Computed values

pristine W(110), surface W atom (bonded to 10 W, and to O of the adsorbate; 0.2 Å above the adsorbate-free surface's top heavy atom; one of 3 alike) beside intact adsorbed Hf(OMe)4, adsorbed at a surface density of 0.88 × 10¹⁴ per cm² by PBEsol ΔSCF on r2SCAN+rVV10 geometries (remark: its lab check passed, but had no case like this) -> Fermi-referenced W 4f7/2 XPS binding energy calibrated to a single measured peak 31.52 eV, W 4f7/2 binding energy shift relative to the substrate peak 0.13 eV